First-principles data

Compound & Space group & Method & First-step mass uptake from ice [%] \\
\hline
Al$_{2}$BeO$_{6}$Si & Pnma & r2SCAN & 4.8 \\